First-principles data

We ran SCAN+rVV10 on MoNb2TaW2 (Amm2, orthorhombic) and found that its density of states within about 0.2 eV of the Fermi level is 0.609 states/eV per atom.
We ran HSEsol+SOC on the (110) surface plane of BaInP (P4/nmm, tetragonal) (9.6 Å film) and found that its density of states within about 0.2 eV of the Fermi level is 0.203 states/eV per atom.
We ran GGA-PBEsol on the (110) surface of Nb3Au (P4/mmm) (4.8 Å film) (remark: doubtful) and found that its density of states within about 0.2 eV of the Fermi level is 1.149 states/eV per atom.
We ran r²SCAN on the (0001) surface plane of MnPt3Sb8 (R-3, rhombohedral) (3.7 Å film) (remark: not the ground state; doubtful) and found that its density of states within about 0.2 eV of the Fermi level is 0.387 states/eV per atom.
We ran vdW-DF2 on Ni2PdSc4Zn (R-3m, rhombohedral) and found that its density of states within about 0.2 eV of the Fermi level is 0.823 states/eV per atom.
We ran rVV10 on a (100) film of MgLaY (about 8 Å thick, with Zn for the outermost Mg) and found that its density of states within about 0.2 eV of the Fermi level is 1.587 states/eV per atom.
We ran r2SCAN+SOC on the (100) surface of NbPt (Pmma) (11.5 Å film) and found that its density of states within about 0.2 eV of the Fermi level is 0.915 states/eV per atom.
When the (11-20) surface of MgSc2N (P63/mmc) (6.4 Å film) is calculated with HSE, the density of states within about 0.2 eV of the Fermi level is 0.713 states/eV per atom.